First-principles data

HRhS2 [Pmn21], 2D form, 1L nanosheet / r2SCAN+D3(BJ) (remark: doubtful) / hole mass (harmonic mean over directions): 1.685 m_e
AuCoS2 [R-3m] / TASK / hole mass (harmonic mean over directions): 0.842 m_e
Ca2HgI4 [R-3m], sheet, 1 layer / rVV10 (remark: doubtful) / hole mass (harmonic mean over directions): 4.748 m_e
TlInCl6 [C2] / vdW-DF-C09 (remark: doubtful) / hole mass (harmonic mean over directions): 2.224 m_e